Relaxed structures from a DFT study of Sc on Si's site at the Si core of the basal 90° Shockley partial in SiC (P63mc)

They can include metastable forms and reference structures, such as a clean host or a free molecule. Learned potentials proposed many of the starting structures, and made any amorphous part.

The defect in the dipole's cell (C448ScSi447, charge -1), relaxed in r2SCAN:
896
Lattice="19.5527 -20.1928 -1.5565 17.7566 20.1928 1.5522 0 0 12.3107" pbc="T T T"
Si 8.973 -2.386 -0.185
C 8.888 -5.505 -0.063
C 26.377 -2.775 -0.088
C 17.593 -17.961 -0.014
Si 19.379 -17.34 -0.009
C 19.462 -15.447 -0.011
Si 15.949 -14.788 -0.011
Si 21.248 -14.823 -0.012
C 15.975 -12.899 -0.011
C 21.285 -12.921 -0.014
Si 14.207 -12.274 -0.011
Si 19.513 -12.288 -0.012
Si 24.854 -12.306 -0.02
C 14.203 -10.4 -0.012
C 19.517 -10.397 -0.012
C 24.863 -10.396 -0.014
Si 12.427 -9.791 -0.013
Si 17.739 -9.766 -0.011
Si 23.078 -9.759 -0.012
Si 28.431 -9.749 -0.015
C 12.407 -7.917 -0.019
C 17.712 -7.874 -0.011
C 23.061 -7.856 -0.01
C 28.44 -7.819 -0.008
Si 8.881 -7.355 -0.035
Si 14.166 -7.283 -0.012
Si 19.481 -7.243 -0.01
Si 24.842 -7.206 -0.01
Si 30.237 -7.2 -0.021
C 14.122 -5.406 -0.009
C 19.42 -5.354 -0.009
C 24.791 -5.316 -0.007
C 30.272 -5.296 -0.033
Si 10.641 -4.888 -0.019
Si 5.41 -4.814 -0.021
Si 15.866 -4.749 -0.007
Si 21.185 -4.71 -0.01
Si 32.092 -4.678 -0.019
Si 26.566 -4.622 -0.009
C 10.65 -3.056 -0.009
C 5.495 -2.927 -0.019
C 15.764 -2.857 0.001
C 21.062 -2.815 -0.014
C 32.228 -2.777 -0.044
Si 13.982 -2.254 0.003
Si 3.796 -2.238 0.01
Si 19.252 -2.201 -0.006
Si 24.595 -2.152 -0.022
Si 30.438 -2.108 -0.025
C 13.78 -0.366 0.027
C 19.046 -0.314 -0.003
C 36.027 -0.301 -0.008
C 4.062 -0.345 0.071
Si 5.936 0.244 0.122
Si 11.988 0.23 0.07
Si 27.21 0.531 0.39
Si 9.405 0.206 1.201
C 8.073 -3.029 1.363
Si 25.088 0.5 1.408
C 8.968 2.097 1.413
C 20.242 -17.978 1.533
C 22.125 -15.465 1.529
C 16.815 -15.427 1.527
Si 18.59 -14.806 1.527
Si 23.923 -14.849 1.521
C 13.328 -12.878 1.529
C 18.626 -12.911 1.527
C 23.955 -12.938 1.521
Si 16.859 -12.279 1.527
Si 22.178 -12.296 1.525
C 11.547 -10.411 1.527
C 16.858 -10.397 1.527
C 22.186 -10.399 1.527
C 27.539 -10.404 1.521
Si 9.771 -9.81 1.524
Si 15.082 -9.776 1.527
Si 20.404 -9.764 1.528
Si 25.761 -9.746 1.524
C 9.762 -7.944 1.511
C 15.056 -7.893 1.526
C 20.379 -7.867 1.529
C 25.76 -7.824 1.529
Si 11.526 -7.326 1.526
Si 16.817 -7.257 1.529
Si 22.155 -7.231 1.529
Si 27.548 -7.149 1.533
C 6.257 -5.458 1.515
C 11.504 -5.465 1.529
C 16.761 -5.372 1.531
C 22.095 -5.339 1.531
C 27.549 -5.204 1.544
Si 8.029 -4.878 1.457
Si 13.236 -4.787 1.529
Si 18.515 -4.728 1.531
Si 23.871 -4.687 1.532
Si 29.439 -4.628 1.529
C 2.897 -2.871 1.541
C 13.162 -2.896 1.541
C 18.397 -2.834 1.534
C 23.74 -2.794 1.534
C 29.712 -2.8 1.522
Si 6.375 -2.358 1.526
Si 11.393 -2.31 1.526
Si 16.601 -2.217 1.541
Si 21.92 -2.185 1.532
Si 33.143 -2.171 1.525
C 21.682 -0.298 1.53
C 33.385 -0.275 1.501
Si 19.888 0.324 1.54
Si 35.177 0.338 1.524
Si 29.976 0.434 1.53
C 14.379 2.179 1.55
C 19.722 2.218 1.542
Si 5.186 2.799 1.544
Si 10.752 2.76 1.515
Si 16.152 2.822 1.545
Si 21.47 2.858 1.541
Si 31.881 2.912 1.544
C 5.252 4.699 1.535
C 10.688 4.662 1.53
C 16.066 4.713 1.542
C 21.396 4.746 1.546
C 31.936 4.795 1.544
Si 7.059 5.312 1.508
Si 12.469 5.319 1.539
Si 17.838 5.354 1.543
Si 28.428 5.456 1.55
C 7.079 7.233 1.526
C 12.443 7.229 1.54
C 17.798 7.25 1.543
C 23.118 7.278 1.548
C 28.426 7.323 1.544
Si 10.654 7.861 1.537
Si 16.013 7.871 1.542
Si 21.342 7.883 1.545
Si 26.651 7.912 1.549
C 10.657 9.777 1.54
C 16.007 9.765 1.543
C 21.329 9.763 1.542
C 26.642 9.775 1.539
Si 14.23 10.406 1.543
Si 19.559 10.395 1.543
Si 24.867 10.38 1.54
C 24.865 12.248 1.535
C 14.254 12.311 1.545
C 19.573 12.286 1.544
Si 16.042 12.932 1.545
Si 21.348 12.897 1.542
C 16.102 14.825 1.547
C 21.392 14.779 1.542
Si 17.897 15.45 1.548
Si 16.272 17.996 1.549
Sc 27.642 -2.184 1.596
C 11.153 -0.42 1.592
C 1.355 -0.316 1.55
C 16.384 -0.331 1.558
Si 3.159 0.303 1.567
Si 14.566 0.285 1.582
C 3.36 2.195 1.55
C 30.122 2.325 1.559
C 24.919 2.366 1.554
Si 26.671 2.983 1.609
C 26.666 4.844 1.576
Si 23.148 5.397 1.552
C 18.019 17.346 1.553
C 28.258 -0.112 1.744
C 6.748 -0.522 1.758
C 8.279 -0.527 2.471
Si 8.808 -2.358 2.905
Si 8.88 -7.342 3.045
C 8.877 -5.481 3.02
Si 10.615 -4.832 3.049
C 24.392 -0.252 3.01
C 30.858 -0.233 3.023
Si 7.944 2.722 2.971
C 7.956 4.644 3.025
C 17.588 -17.961 3.068
Si 19.375 -17.34 3.07
C 19.459 -15.447 3.067
Si 15.955 -14.78 3.067
Si 21.245 -14.822 3.066
C 15.979 -12.895 3.067
C 21.283 -12.921 3.065
Si 14.209 -12.277 3.069
Si 19.512 -12.288 3.067
Si 24.856 -12.307 3.057
C 14.205 -10.403 3.067
C 19.516 -10.397 3.067
C 24.865 -10.397 3.062
Si 12.43 -9.796 3.065
Si 17.738 -9.767 3.067
Si 23.079 -9.759 3.065
Si 28.431 -9.748 3.061
C 12.413 -7.927 3.06
C 17.711 -7.876 3.068
C 23.063 -7.854 3.067
C 28.44 -7.818 3.07
Si 14.168 -7.284 3.063
Si 19.48 -7.244 3.069
Si 24.844 -7.204 3.067
Si 30.237 -7.199 3.076
C 14.125 -5.407 3.064
C 19.419 -5.356 3.071
C 24.796 -5.312 3.07
C 30.274 -5.295 3.09
Si 5.411 -4.819 3.065
Si 15.866 -4.747 3.07
Si 21.183 -4.712 3.07
Si 32.097 -4.684 3.077
Si 26.572 -4.617 3.112
C 5.501 -2.941 3.072
C 10.573 -2.937 3.056
C 15.761 -2.853 3.077
C 21.055 -2.82 3.072
C 32.242 -2.794 3.098
Si 3.791 -2.248 3.08
Si 13.973 -2.247 3.085
Si 19.249 -2.202 3.074
Si 24.627 -2.151 3.077
Si 30.47 -2.106 3.054
C 13.694 -0.365 3.14
C 3.979 -0.349 3.109
C 19.036 -0.316 3.073
C 36.016 -0.299 3.076
Si 5.77 0.242 3.145
Si 0.514 0.322 3.094
Si 17.241 0.31 3.085
Si 22.548 0.35 3.051
Si 32.589 0.368 3.056
C 6.073 2.132 3.067
C 11.661 2.122 3.085
C 17.067 2.204 3.082
C 22.353 2.241 3.082
C 32.73 2.265 3.078
Si 2.494 2.832 3.092
Si 13.452 2.784 3.089
Si 18.824 2.841 3.079
Si 24.075 2.917 3.101
Si 34.498 2.875 3.078
Si 29.29 3.004 3.094
C 13.376 4.683 3.08
C 18.74 4.729 3.081
C 24.032 4.794 3.101
C 29.306 4.859 3.085
Si 9.76 5.284 3.064
Si 15.157 5.337 3.082
Si 20.501 5.37 3.083
Si 25.784 5.44 3.109
Si 31.076 5.44 3.082
C 9.758 7.212 3.074
C 15.122 7.24 3.081
C 20.463 7.26 3.083
C 25.769 7.309 3.092
Si 7.978 7.87 3.068
Si 13.333 7.864 3.081
Si 18.683 7.877 3.082
Si 23.994 7.899 3.086
Si 29.31 7.917 3.083
C 13.333 9.769 3.082
C 18.673 9.764 3.082
C 23.983 9.767 3.08
Si 11.553 10.426 3.08
Si 16.899 10.4 3.082
Si 22.211 10.388 3.081
C 11.571 12.346 3.083
C 16.921 12.298 3.083
C 22.217 12.268 3.08
Si 18.701 12.918 3.083
Si 23.99 12.866 3.073
Si 13.367 12.958 3.082
C 18.758 14.807 3.086
C 13.418 14.857 3.083
Si 20.542 15.427 3.084
Si 15.228 15.471 3.086
C 15.354 17.368 3.087
Si 18.921 17.98 3.094
Si 11.818 0.221 3.186
C 27.537 2.394 3.164
C 26.389 -2.769 3.253
Si 27.904 0.574 3.435
Si 8.341 0.215 4.293
C 8.059 -3.008 4.496
Si 29.989 0.542 4.473
C 8.797 2.083 4.502
C 20.24 -17.977 4.608
C 22.124 -15.463 4.603
C 16.81 -15.433 4.606
Si 18.587 -14.809 4.607
Si 23.923 -14.847 4.596
C 13.323 -12.888 4.607
C 18.624 -12.913 4.606
C 23.955 -12.937 4.596
Si 16.857 -12.281 4.607
Si 22.179 -12.295 4.602
C 11.548 -10.411 4.604
C 16.857 -10.398 4.607
C 22.187 -10.396 4.605
C 27.538 -10.405 4.597
Si 9.772 -9.811 4.599
Si 15.081 -9.775 4.605
Si 20.405 -9.762 4.606
Si 25.758 -9.749 4.602
C 9.763 -7.947 4.584
C 15.056 -7.891 4.605
C 20.382 -7.864 4.607
C 25.756 -7.83 4.607
Si 11.524 -7.324 4.59
Si 16.817 -7.257 4.607
Si 22.159 -7.226 4.606
Si 27.543 -7.174 4.614
C 6.258 -5.464 4.597
C 11.502 -5.459 4.582
C 16.76 -5.372 4.609
C 22.103 -5.332 4.61
C 27.531 -5.254 4.631
Si 8.02 -4.869 4.556
Si 13.242 -4.798 4.603
Si 18.514 -4.728 4.61
Si 23.879 -4.669 4.609
Si 29.336 -4.6 4.6
C 2.9 -2.866 4.621
C 13.176 -2.918 4.612
C 18.395 -2.835 4.613
C 23.736 -2.771 4.623
C 29.337 -2.63 4.583
Si 11.411 -2.364 4.626
Si 6.379 -2.299 4.608
Si 16.601 -2.218 4.617
Si 21.914 -2.179 4.614
Si 33.158 -2.17 4.616
C 1.371 -0.316 4.641
C 16.398 -0.331 4.624
C 21.677 -0.296 4.583
C 33.385 -0.276 4.613
Si 14.591 0.288 4.64
Si 19.884 0.326 4.603
Si 35.175 0.34 4.62
Si 25.121 0.381 4.597
C 3.375 2.189 4.634
C 14.395 2.181 4.623
C 19.716 2.219 4.617
C 24.96 2.283 4.634
C 30.154 2.397 4.625
Si 10.683 2.688 4.598
Si 5.207 2.784 4.627
Si 16.16 2.825 4.621
Si 21.462 2.86 4.617
Si 31.902 2.939 4.618
C 10.655 4.622 4.609
C 5.26 4.689 4.615
C 16.071 4.715 4.619
C 21.393 4.748 4.622
C 31.947 4.813 4.62
Si 7.066 5.298 4.587
Si 12.452 5.299 4.616
Si 17.84 5.356 4.62
Si 23.142 5.41 4.627
Si 28.427 5.447 4.633
C 7.081 7.225 4.603
C 12.435 7.219 4.617
C 17.799 7.251 4.621
C 23.115 7.286 4.625
C 28.426 7.317 4.625
Si 10.652 7.861 4.614
Si 16.014 7.872 4.62
Si 21.34 7.887 4.622
Si 26.651 7.911 4.628
C 10.657 9.778 4.617
C 16.008 9.766 4.62
C 21.327 9.765 4.62
C 26.642 9.773 4.617
Si 14.23 10.408 4.62
Si 19.557 10.395 4.621
Si 24.868 10.382 4.617
C 14.253 12.314 4.621
C 19.572 12.285 4.622
C 24.866 12.253 4.612
Si 16.042 12.933 4.622
Si 21.347 12.896 4.62
C 16.102 14.826 4.625
C 21.391 14.777 4.621
Si 17.897 15.452 4.626
C 18.018 17.35 4.633
Si 16.268 17.996 4.631
Si 27.325 -2.069 4.679
C 6.597 -0.402 4.687
Si 3.187 0.299 4.667
Si 26.673 2.975 4.68
C 26.662 4.838 4.654
C 11.022 -0.534 4.836
C 26.898 -0.222 4.792
C 9.481 -0.554 5.513
Si 8.973 -2.386 5.97
C 17.588 -17.963 6.142
Si 19.377 -17.342 6.146
C 19.46 -15.448 6.145
Si 15.942 -14.795 6.145
Si 21.247 -14.823 6.144
C 15.971 -12.904 6.144
C 21.284 -12.921 6.142
Si 14.206 -12.276 6.144
Si 19.512 -12.288 6.144
Si 24.854 -12.306 6.135
C 14.202 -10.402 6.143
C 19.517 -10.397 6.144
C 24.864 -10.397 6.141
Si 12.427 -9.792 6.142
Si 17.739 -9.766 6.145
Si 23.082 -9.754 6.143
Si 28.433 -9.757 6.139
C 12.407 -7.917 6.137
C 17.712 -7.874 6.145
C 23.07 -7.845 6.145
C 28.442 -7.833 6.146
Si 8.881 -7.355 6.12
Si 14.165 -7.283 6.143
Si 19.481 -7.242 6.146
Si 24.854 -7.193 6.145
Si 30.235 -7.2 6.137
C 8.888 -5.506 6.092
C 14.122 -5.406 6.146
C 19.42 -5.354 6.149
C 30.262 -5.285 6.132
Si 10.641 -4.888 6.136
Si 5.411 -4.814 6.134
Si 15.865 -4.749 6.149
Si 21.184 -4.708 6.148
Si 32.084 -4.685 6.141
C 10.65 -3.056 6.146
C 5.496 -2.927 6.136
C 32.173 -2.78 6.136
Si 30.373 -2.107 6.115
C 24.229 -0.262 6.103
C 30.656 -0.214 6.082
Si 22.486 0.346 6.129
Si 32.508 0.371 6.126
C 11.687 2.123 6.141
Si 7.955 2.726 6.09
C 7.96 4.647 6.125
Si 9.76 5.287 6.144
Si 7.979 7.869 6.145
C 24.819 -5.282 6.15
Si 26.615 -4.61 6.185
C 15.762 -2.857 6.155
C 21.052 -2.814 6.152
Si 13.981 -2.254 6.158
Si 3.797 -2.238 6.165
Si 19.246 -2.2 6.154
Si 24.621 -2.121 6.167
C 13.779 -0.366 6.182
C 4.063 -0.345 6.226
C 19.044 -0.313 6.154
C 36.027 -0.302 6.152
Si 11.988 0.23 6.226
Si 0.51 0.324 6.168
Si 17.234 0.311 6.167
C 6.104 2.142 6.183
C 17.064 2.204 6.163
C 22.344 2.243 6.153
C 32.708 2.259 6.157
C 27.518 2.356 6.231
Si 2.491 2.835 6.167
Si 13.464 2.796 6.153
Si 18.823 2.839 6.159
Si 24.068 2.928 6.155
Si 29.274 2.945 6.176
Si 34.488 2.868 6.159
C 13.381 4.69 6.155
C 18.74 4.728 6.16
C 24.028 4.8 6.161
C 29.296 4.821 6.17
Si 15.16 5.34 6.156
Si 20.501 5.369 6.161
Si 25.783 5.441 6.184
Si 31.066 5.425 6.16
C 9.759 7.214 6.151
C 15.124 7.241 6.158
C 20.463 7.259 6.161
C 25.768 7.309 6.17
Si 13.334 7.863 6.155
Si 18.683 7.877 6.16
Si 23.993 7.899 6.164
Si 29.31 7.918 6.161
C 13.335 9.766 6.157
C 18.673 9.764 6.16
C 23.983 9.767 6.157
Si 11.555 10.419 6.158
Si 16.899 10.4 6.16
Si 22.211 10.387 6.159
C 11.577 12.332 6.163
C 16.921 12.298 6.161
C 22.217 12.268 6.157
Si 18.701 12.918 6.161
Si 23.991 12.863 6.153
Si 13.371 12.952 6.163
C 13.427 14.849 6.168
C 18.759 14.808 6.163
Si 20.543 15.429 6.163
Si 15.232 15.469 6.167
C 15.362 17.365 6.176
Si 18.923 17.98 6.175
C 26.557 -2.676 6.27
Si 5.937 0.244 6.277
Si 27.173 0.535 6.523
Si 9.405 0.206 7.356
C 8.073 -3.029 7.518
Si 8.029 -4.878 7.612
Si 25.08 0.527 7.56
C 8.968 2.097 7.568
C 20.241 -17.979 7.688
C 22.125 -15.465 7.684
C 16.811 -15.431 7.682
Si 18.588 -14.808 7.682
Si 23.923 -14.849 7.676
C 13.326 -12.882 7.684
C 18.624 -12.912 7.682
C 23.955 -12.938 7.676
Si 16.857 -12.282 7.682
Si 22.179 -12.294 7.68
C 11.547 -10.411 7.682
C 16.857 -10.398 7.682
C 22.188 -10.394 7.681
C 27.539 -10.407 7.677
Si 9.771 -9.81 7.68
Si 15.081 -9.777 7.682
Si 20.406 -9.762 7.683
Si 25.759 -9.75 7.679
C 9.762 -7.944 7.667
C 15.056 -7.894 7.681
C 20.384 -7.863 7.684
C 25.758 -7.83 7.683
Si 11.526 -7.326 7.681
Si 16.816 -7.257 7.684
Si 22.161 -7.225 7.684
Si 27.548 -7.183 7.688
C 6.257 -5.458 7.671
C 11.504 -5.465 7.684
C 16.76 -5.373 7.687
C 22.105 -5.332 7.686
C 27.553 -5.267 7.699
Si 13.236 -4.787 7.684
Si 18.513 -4.727 7.687
Si 23.881 -4.674 7.688
Si 29.383 -4.651 7.685
C 2.9 -2.872 7.696
C 13.162 -2.896 7.697
C 18.389 -2.835 7.69
C 23.753 -2.782 7.69
C 29.456 -2.756 7.685
Si 6.375 -2.358 7.681
Si 11.392 -2.31 7.681
Si 16.596 -2.217 7.697
Si 21.919 -2.179 7.688
Si 33.122 -2.172 7.68
C 11.153 -0.42 7.747
C 1.357 -0.316 7.706
C 16.382 -0.331 7.714
C 21.684 -0.294 7.686
C 33.373 -0.279 7.657
Si 3.16 0.303 7.723
Si 14.565 0.286 7.738
Si 19.888 0.326 7.696
Si 35.172 0.337 7.68
Si 29.933 0.392 7.681
C 3.361 2.195 7.706
C 14.379 2.179 7.705
C 19.722 2.219 7.697
C 30.09 2.289 7.715
C 24.913 2.383 7.709
Si 5.187 2.799 7.699
Si 10.752 2.76 7.67
Si 16.152 2.822 7.701
Si 21.469 2.861 7.696
Si 31.863 2.894 7.7
C 5.253 4.699 7.69
C 10.688 4.662 7.685
C 16.066 4.713 7.697
C 21.395 4.747 7.701
C 26.666 4.845 7.732
C 31.925 4.781 7.699
Si 7.059 5.312 7.663
Si 12.47 5.319 7.694
Si 17.838 5.354 7.698
Si 23.148 5.399 7.708
Si 28.427 5.455 7.705
C 7.079 7.233 7.681
C 12.444 7.228 7.695
C 17.798 7.25 7.698
C 23.118 7.28 7.703
C 28.426 7.322 7.699
Si 10.655 7.858 7.692
Si 16.013 7.871 7.698
Si 21.342 7.884 7.7
Si 26.65 7.913 7.705
C 10.658 9.774 7.696
C 16.008 9.765 7.698
C 21.329 9.763 7.698
C 26.643 9.775 7.694
Si 14.23 10.404 7.698
Si 19.559 10.394 7.698
Si 24.866 10.38 7.696
C 24.865 12.248 7.69
C 14.255 12.309 7.701
C 19.574 12.285 7.699
Si 16.043 12.93 7.701
Si 21.348 12.897 7.697
C 16.104 14.823 7.705
C 21.393 14.779 7.698
Si 17.898 15.45 7.705
C 18.02 17.346 7.713
Si 16.272 17.995 7.71
Si 27.655 -2.089 7.759
Si 26.667 2.986 7.762
C 6.749 -0.522 7.913
C 28.162 -0.236 7.893
C 8.279 -0.527 8.627
Si 8.808 -2.358 9.061
Si 7.944 2.722 9.127
C 17.587 -17.961 9.22
Si 19.375 -17.34 9.223
C 19.459 -15.447 9.222
Si 15.954 -14.781 9.223
Si 21.245 -14.822 9.22
C 15.978 -12.896 9.223
C 21.283 -12.92 9.219
Si 14.209 -12.277 9.224
Si 19.512 -12.288 9.221
Si 24.856 -12.309 9.212
C 14.205 -10.404 9.222
C 19.517 -10.397 9.221
C 24.865 -10.399 9.218
Si 12.43 -9.796 9.22
Si 17.738 -9.767 9.221
Si 23.082 -9.755 9.22
Si 28.433 -9.756 9.218
C 12.413 -7.927 9.215
C 17.711 -7.875 9.222
C 23.07 -7.846 9.223
C 28.442 -7.832 9.226
Si 8.88 -7.342 9.201
Si 14.167 -7.284 9.218
Si 19.48 -7.243 9.223
Si 24.854 -7.196 9.223
Si 30.235 -7.201 9.229
C 8.877 -5.481 9.175
C 14.125 -5.407 9.219
C 19.419 -5.355 9.224
C 24.821 -5.288 9.223
C 30.264 -5.286 9.237
Si 5.411 -4.819 9.22
Si 10.615 -4.832 9.205
Si 15.865 -4.747 9.226
Si 21.183 -4.71 9.223
Si 32.091 -4.693 9.228
Si 26.617 -4.616 9.227
C 5.502 -2.941 9.228
C 10.573 -2.937 9.211
C 15.758 -2.853 9.234
C 21.047 -2.819 9.218
C 32.193 -2.799 9.231
C 26.563 -2.684 9.205
Si 3.792 -2.248 9.235
Si 13.972 -2.247 9.241
Si 19.244 -2.202 9.226
Si 24.663 -2.126 9.197
Si 30.412 -2.112 9.23
C 19.035 -0.316 9.228
C 36.017 -0.3 9.228
C 24.405 -0.239 9.159
C 30.829 -0.248 9.172
Si 0.515 0.322 9.247
Si 17.241 0.311 9.241
Si 22.551 0.354 9.206
Si 32.573 0.361 9.208
C 6.073 2.132 9.222
C 11.661 2.122 9.241
C 17.067 2.205 9.237
C 22.353 2.244 9.238
C 32.718 2.258 9.232
Si 2.494 2.832 9.247
Si 13.452 2.784 9.245
Si 18.824 2.842 9.235
Si 34.492 2.871 9.232
C 7.956 4.644 9.181
C 13.377 4.683 9.235
C 18.74 4.729 9.236
C 29.303 4.851 9.239
Si 9.76 5.283 9.219
Si 15.157 5.336 9.237
Si 20.501 5.37 9.239
Si 31.072 5.435 9.238
C 9.759 7.21 9.229
C 15.122 7.239 9.237
C 20.463 7.26 9.239
C 25.769 7.309 9.247
Si 7.978 7.867 9.224
Si 13.333 7.863 9.236
Si 18.684 7.877 9.237
Si 23.994 7.899 9.242
Si 29.31 7.917 9.238
C 13.333 9.768 9.237
C 18.673 9.764 9.237
C 23.983 9.767 9.236
Si 11.553 10.423 9.235
Si 16.9 10.399 9.237
Si 22.211 10.387 9.236
C 11.57 12.345 9.238
C 16.922 12.296 9.239
C 22.217 12.268 9.235
Si 18.702 12.917 9.239
Si 23.99 12.866 9.229
Si 13.368 12.954 9.238
C 18.76 14.806 9.241
C 13.417 14.853 9.238
Si 20.544 15.426 9.239
Si 15.227 15.469 9.241
C 15.339 17.367 9.242
Si 18.924 17.979 9.249
C 13.693 -0.365 9.295
C 3.98 -0.35 9.265
Si 5.77 0.242 9.301
Si 11.818 0.221 9.342
C 27.533 2.374 9.308
Si 24.073 2.923 9.259
Si 29.282 2.996 9.251
C 24.031 4.797 9.257
Si 25.784 5.441 9.264
Si 27.884 0.558 9.607
Si 8.341 0.215 10.448
Si 29.985 0.538 10.637
C 9.763 -7.947 10.74
Si 11.524 -7.324 10.745
C 11.502 -5.459 10.737
Si 8.02 -4.869 10.711
C 8.059 -3.008 10.651
C 23.741 -2.773 10.728
Si 21.917 -2.18 10.746
C 21.681 -0.296 10.734
C 8.797 2.083 10.658
Si 7.066 5.298 10.743
C 20.24 -17.977 10.761
C 22.124 -15.463 10.758
C 16.813 -15.43 10.761
Si 18.589 -14.808 10.761
Si 23.923 -14.847 10.751
C 13.324 -12.886 10.763
C 18.625 -12.912 10.76
C 23.955 -12.937 10.752
Si 16.858 -12.279 10.761
Si 22.179 -12.295 10.756
C 11.548 -10.411 10.759
C 16.857 -10.396 10.761
C 22.187 -10.397 10.758
C 27.538 -10.406 10.755
Si 9.771 -9.811 10.754
Si 15.082 -9.775 10.76
Si 20.405 -9.762 10.76
Si 25.758 -9.75 10.757
C 15.056 -7.891 10.759
C 20.382 -7.864 10.761
C 25.755 -7.832 10.762
Si 16.817 -7.257 10.761
Si 22.159 -7.226 10.762
Si 27.542 -7.175 10.763
C 6.258 -5.464 10.752
C 16.76 -5.372 10.764
C 22.103 -5.333 10.76
C 27.53 -5.256 10.77
Si 13.242 -4.798 10.759
Si 18.514 -4.728 10.764
Si 23.879 -4.672 10.758
Si 29.336 -4.601 10.768
C 2.9 -2.866 10.775
C 13.176 -2.918 10.768
C 18.395 -2.835 10.767
C 29.341 -2.631 10.774
Si 11.411 -2.364 10.781
Si 6.379 -2.299 10.764
Si 16.601 -2.218 10.772
Si 33.16 -2.171 10.752
Si 27.324 -2.079 10.816
C 6.597 -0.402 10.842
C 1.371 -0.316 10.795
C 16.398 -0.331 10.779
C 33.384 -0.277 10.757
Si 3.187 0.299 10.821
Si 14.591 0.287 10.796
Si 19.886 0.325 10.757
Si 35.174 0.34 10.769
Si 25.123 0.379 10.762
C 3.375 2.189 10.789
C 14.395 2.181 10.778
C 19.717 2.219 10.772
C 24.96 2.281 10.79
C 30.149 2.393 10.779
Si 10.683 2.687 10.754
Si 5.207 2.784 10.782
Si 16.16 2.825 10.776
Si 21.463 2.859 10.775
Si 31.899 2.937 10.775
Si 26.673 2.97 10.835
C 10.655 4.622 10.765
C 5.26 4.689 10.77
C 16.071 4.714 10.775
C 21.393 4.747 10.778
C 26.664 4.834 10.805
C 31.946 4.812 10.775
Si 12.453 5.299 10.771
Si 17.84 5.355 10.776
Si 23.142 5.409 10.785
Si 28.427 5.446 10.788
C 7.081 7.225 10.759
C 12.436 7.217 10.772
C 17.799 7.251 10.776
C 23.115 7.286 10.781
C 28.426 7.316 10.779
Si 10.653 7.859 10.769
Si 16.014 7.871 10.775
Si 21.34 7.886 10.778
Si 26.651 7.911 10.783
C 10.658 9.774 10.772
C 16.008 9.765 10.775
C 21.328 9.764 10.775
C 26.642 9.772 10.772
Si 14.23 10.407 10.775
Si 19.558 10.395 10.776
Si 24.868 10.381 10.773
C 14.255 12.312 10.776
C 19.573 12.285 10.777
C 24.866 12.253 10.767
Si 16.043 12.931 10.777
Si 21.347 12.896 10.775
C 16.104 14.824 10.777
C 21.392 14.777 10.776
Si 17.898 15.451 10.779
C 18.02 17.349 10.784
Si 16.27 17.995 10.78
C 11.022 -0.534 10.991
C 26.896 -0.232 10.958
C 9.481 -0.554 11.669
C 30.683 -0.204 12.237
Si 7.955 2.726 12.245
C 24.229 -0.275 12.257
Si 0.51 0.324 12.321
Si 17.236 0.31 12.321
Si 22.489 0.341 12.285
Si 32.519 0.375 12.278
C 6.103 2.142 12.338
C 11.688 2.123 12.297
C 17.064 2.203 12.318
C 22.346 2.24 12.309
C 32.717 2.264 12.31
Si 2.491 2.835 12.322
Si 13.464 2.796 12.308
Si 18.824 2.838 12.315
Si 24.071 2.921 12.315
Si 29.278 2.949 12.336
Si 34.493 2.871 12.313
C 7.96 4.647 12.28
C 13.381 4.69 12.311
C 18.74 4.727 12.315
C 24.029 4.795 12.317
C 29.297 4.825 12.324
Si 9.76 5.287 12.299
Si 15.16 5.34 12.312
Si 20.501 5.369 12.317
Si 25.784 5.437 12.339
Si 31.068 5.427 12.316
C 9.759 7.214 12.307
C 15.124 7.241 12.313
C 20.463 7.259 12.317
C 25.769 7.307 12.324
Si 7.979 7.869 12.302
Si 13.334 7.862 12.31
Si 18.683 7.876 12.315
Si 23.994 7.898 12.319
Si 29.31 7.918 12.316
C 13.335 9.766 12.312
C 18.673 9.764 12.315
C 23.983 9.767 12.313
Si 11.556 10.418 12.312
Si 16.899 10.4 12.315
Si 22.211 10.387 12.314
C 11.577 12.331 12.314
C 16.921 12.298 12.316
C 22.217 12.267 12.313
Si 18.701 12.918 12.316
Si 23.991 12.863 12.308
Si 13.371 12.952 12.316
C 13.427 14.848 12.317
C 18.759 14.808 12.318
Si 20.543 15.429 12.318
Si 15.233 15.468 12.317
C 15.364 17.365 12.314
Si 18.923 17.98 12.328
C 27.519 2.36 12.382
